Calculated properties

Q: What does HSE06-D3(BJ)//r²SCAN+rVV10 with a ωB97M-V cluster correction give for the reaction O-Zr(C5H5)(NMe2)2* + H2O2 → O-Zr(C5H5)(NMe2)(OOH)* + HNMe2 (co-reactant's ligand exchange; following O-H* + ZrCp(NMe2)3 → O-Zr(C5H5)(NMe2)2* + HNMe2; the grafted Zr is bonded to one O of the surface) on α-cristobalite SiO2(101) with 4.9 single silanols per nm² (1.63 nm² cell) (remark: r2SCAN+rVV10 missed its lab check on barriers; a barrierless path may exist; a lower path may exist)?
A: The barrier height ΔE‡ referenced to the adsorbed reactant state is 0.03 eV, the saddle-point energy relative to the reactant asymptote is -0.30 eV, the E(TS) − E(adsorbed products) is 1.02 eV and the effective barrier with desorption included (largest climb from any state to a later one along the reaction path) is 0.64 eV.